{"compound": "pyrite PdSe2", "system": "Sb(Se), 12.5% Sb doping", "method": "GGA-PBEsol", "N(E) within ~0.4 eV of E_F [states/eV per atom]": 0.543}
{"compound": "μ-Fe7Mo6", "method": "GGA-PBEsol", "N(E) within ~0.4 eV of E_F [states/eV per atom]": 1.212, "spin polarization around the Fermi energy [%]": -5.46, "max. atomic spin moment m_s [Bohr magnetons]": 0.760}